atomic Cl adsorbed on Mo(110), with half a layer of O in threefold hollows (2×1), coverage 0.89 per nm² | r2SCAN+rVV10 | min. d(Cl–Mo), adsorbate Cl to surface Mo 2.47 angstrom